DFT results

We ran HSE06 ΔSCF on r2SCAN+rVV10 geometries on a surface Mg atom (bonded to 5 O, and to Cl of the adsorbate; 0.1 Å above the adsorbate-free surface's top heavy atom) beside intact adsorbed MoO2Cl2 on bare MgO(100) (coverage 0.71 per nm²) (remark: its lab check passed, but had no case like this; its calibration, in a metal, may not carry over; a bond of the surface opens) and found that its core-level Mg 2p3/2 binding energy (from the vacuum level of the adsorbate-free surface, calibrated to one measured line) is 53.89 eV.